gas-phase dissociative electron attachment e⁻ + GaMe2(OCH2CF3) → GaMe2⁻ + OCH2CF3 by B2GP-PLYP-D3(BJ)//ωB97X-D3(BJ) (remark: not checked against measurements) => thermodynamic threshold energy at 0 K 3.45 eV
Cl substituting for Ti at the (113) twin boundary in C54 TiSi2, 1.4 solute atoms per nm², with a the shortest axis and c the longest by r2SCAN => min. Cl-Ti interatomic distance, d_min 2.45 Å, min. Cl-Si interatomic distance, d_min 2.65 Å, q_Bader(Cl solute) -0.74 e, Δδn (normal expansion, relative to clean GB) 0.13 Å
gaseous PtH(CH2CHCH2)2(NH2) by ωB97X-D3(BJ) => total dipole moment 2.68 D
W [Im-3m], (6 5 -1) free surface, unreconstructed, vicinal to (110) by LDA on rescaled PBEsol geometries (remark: not checked against measurements) => workfunction 4.9 eV